First-principles data

PdCo2Sc3(110) slab in P4/mmm, no. 123, t_film = 6.7 Å; r2SCAN+rVV10; surface energy σ: 1.94 J m⁻²
WTa3HfC5(110) slab in I4mm, no. 107, t_film = 4.5 Å; PET-OMat-S (machine-learned potential); surface energy σ: 1.30 J m⁻²
GaIr2TiLa(100) slab in I-4m2, no. 119, t_film = 6.1 Å; PBEsol; surface energy σ: 1.60 J m⁻²
In6Au7Sb2(0001) slab in P-3m1, no. 164, t_film = 18.7 Å; PBEsol; surface energy σ: 0.42 J m⁻²